1. Sr8CuIn2 (space group C2/m): r2SCAN meta-GGA In quadrupolar coupling magnitude 153 MHz, highest pure quadrupole resonance frequency of indium 24.7 MHz
2. orthorhombic As3 Co2 Mn3 Ru1 (space group Amm2): r2SCAN meta-GGA Ru quadrupolar coupling magnitude 13.0 MHz, highest pure quadrupole resonance frequency of ruthenium 3.84 MHz
3. tetragonal Bi1 Hf1 Ti2 (space group P4/mmm): r2SCAN meta-GGA Ti quadrupolar coupling magnitude 13.1 MHz, highest pure quadrupole resonance frequency of titanium 2.80 MHz, principal component of the electric field gradient at the bismuth site 4.84 ×10²¹ V/m², asymmetry parameter of the electric field gradient at Bi 0.00, Bi quadrupolar coupling magnitude 49.4 MHz, highest pure quadrupole resonance frequency of bismuth 8.23 MHz
4. triclinic C₁₇H₁₃F₄NO (space group P1̄): r2SCAN+rVV10 N quadrupolar coupling magnitude 3.53 MHz, highest pure quadrupole resonance frequency of nitrogen 2.94 MHz
5. hexagonal Al3 Nb2 Zn1 (space group P6₃/mmc): r2SCAN meta-GGA Zn quadrupolar coupling magnitude 6.28 MHz, highest pure quadrupole resonance frequency of zinc 1.88 MHz, principal component of the electric field gradient at the aluminum site 0.36 ×10²¹ V/m², asymmetry parameter of the electric field gradient at Al 0.29, Al quadrupolar coupling magnitude 1.26 MHz, highest pure quadrupole resonance frequency of aluminum 0.372 MHz
6. tetragonal Be1 La1 N1 Pd1 (space group P4/nmm): r2SCAN meta-GGA Be quadrupolar coupling magnitude 1.11 MHz, highest pure quadrupole resonance frequency of beryllium 0.553 MHz, principal component of the electric field gradient at the nitrogen site -2.25 ×10²¹ V/m², asymmetry parameter of the electric field gradient at N 0.00, N quadrupolar coupling magnitude 1.11 MHz, highest pure quadrupole resonance frequency of nitrogen 0.834 MHz
7. hexagonal B1 Mg3 Rh3 Zn2 (space group P6̄2m): r2SCAN meta-GGA B quadrupolar coupling magnitude 0.141 MHz, highest pure quadrupole resonance frequency of boron 0.071 MHz
8. Sc6MgIn (space group P4/mmm): r2SCAN meta-GGA In quadrupolar coupling magnitude 25.9 MHz, highest pure quadrupole resonance frequency of indium 4.31 MHz
9. tetragonal B1 Ca1 Ga2 Ni2 (space group P4/mmm): r2SCAN meta-GGA Ni quadrupolar coupling magnitude 3.76 MHz, highest pure quadrupole resonance frequency of nickel 2.00 MHz, principal component of the electric field gradient at the gallium site -1.11 ×10²¹ V/m², asymmetry parameter of the electric field gradient at Ga 0.00, Ga quadrupolar coupling magnitude 4.59 MHz, highest pure quadrupole resonance frequency of gallium 2.30 MHz
10. NaGeO(AsO4) (space group C2/c): r2SCAN meta-GGA Ge quadrupolar coupling magnitude 72.5 MHz, highest pure quadrupole resonance frequency of germanium 12.0 MHz, principal component of the electric field gradient at the arsenic site -2.20 ×10²¹ V/m², asymmetry parameter of the electric field gradient at As 0.77, As quadrupolar coupling magnitude 16.6 MHz, highest pure quadrupole resonance frequency of arsenic 9.08 MHz
11. orthorhombic Co1 Se3 V1 (space group Ama2): r2SCAN+rVV10 V quadrupolar coupling magnitude 6.03 MHz, highest pure quadrupole resonance frequency of vanadium 1.29 MHz
12. hexagonal Ca1 Ir1 O3 (space group P6₃22): r2SCAN meta-GGA O quadrupolar coupling magnitude 6.54 MHz, highest pure quadrupole resonance frequency of oxygen 1.96 MHz
13. trigonal Ni1 O9 Ru2 Sr3 (space group P3̄m1): r2SCAN+U Ru quadrupolar coupling magnitude 8.67 MHz, highest pure quadrupole resonance frequency of ruthenium 2.60 MHz
14. monoclinic Co1 In1 S3 Ti1 (space group P2₁/m): r2SCAN meta-GGA In quadrupolar coupling magnitude 124 MHz, highest pure quadrupole resonance frequency of indium 19.1 MHz, principal component of the electric field gradient at the titanium site -2.00 ×10²¹ V/m², asymmetry parameter of the electric field gradient at Ti 0.24, Ti quadrupolar coupling magnitude 12.0 MHz, highest pure quadrupole resonance frequency of titanium 2.55 MHz
15. EuCoOS (space group P63mc): r2SCAN meta-GGA O quadrupolar coupling magnitude 2.04 MHz, highest pure quadrupole resonance frequency of oxygen 0.612 MHz, principal component of the electric field gradient at the sulfur site -2.12 ×10²¹ V/m², asymmetry parameter of the electric field gradient at S 0.00, S quadrupolar coupling magnitude 3.56 MHz, highest pure quadrupole resonance frequency of sulfur 1.78 MHz
16. tetragonal Ni1 Zn2 (space group P4/mmm): r2SCAN meta-GGA Zn quadrupolar coupling magnitude 30.1 MHz, highest pure quadrupole resonance frequency of zinc 8.56 MHz